Calculated properties

## ScTi2B4C(10-15) [#194]
r²SCAN results
work function Φ: 4.2 eV

## GdTiMoO6 [#19]
r2SCAN+U results
lowest zone-centre optical mode frequency: 67 cm-1

## Ag6Sn [#166]
r2SCAN, with independent particles results
film k at 193 nm: 1.30
film refractive index at 193 nm: 1.09

## BeSi2B2 [#62]
HSE results
computed band-gap energy: 0.6 eV

## SmMoO3 [R-3]
r2SCAN+U results
theoretical density: 7.02 g cm⁻³
E_hull (compound itself excluded from the hull): 136 meV atom⁻¹

## Al2O3 [Cm]
r²SCAN results
theoretical density: 3.38 g cm⁻³
E_hull (compound itself excluded from the hull): 39 meV atom⁻¹
cohesive energy of the solid: 6.41 eV per atom
experiment: Al2O3 (phase not stated): density 3980 kg/m³ (ceramic, 99.5% Al2O3), cohesive energy 3076 kJ/mol (298.15 K, enthalpy of atomisation at 298 K)

## Li15MgCu8Sn8 [F-43m]
r²SCAN results
bulk modulus B: 59 GPa

## CuZnAuI4 [#82]
r²SCAN results
ε_∞ (r2SCAN): 5.52

## Bi2Zn3O6 [#217]
r²SCAN results
net magnetic moment μ: 0.0 μB per atom

## FeCo2Ni [#225]
r²SCAN results
theoretical density: 8.70 g cm⁻³
E_hull (compound itself excluded from the hull): 99 meV atom⁻¹
cohesive energy of the solid: 4.72 eV per atom
electronic density of states at the Fermi level N(E_F): 0.68 per eV per atom

## FeF4 [#43]
r2SCAN+U results
net magnetic moment μ: 0.0 μB per atom

## CuTiO3 [#9]
r2SCAN+U results
volume per atom: 10 Å³ per atom